Computed values

BaCa2SeO6 in R-3; r2SCAN; average volume per atom 14.2 Å3/atom
HfMo3NbTa in Cmm2, orthorhombic; PBEsol; bulk resistivity at room temperature 13.4 μΩ-cm
AlCo3Y2 in R-3m, rhombohedral; r2SCAN (remark: doubtful: two programs disagree under PBEsol); c 11.58 Å
C in Fd-3m, cubic, -1.2% [111] uniaxial strain; HSE06; calculated band gap 5.39 eV; vs expt.: unstrained C (diamond II, Fd-3m): band gap 5.47 eV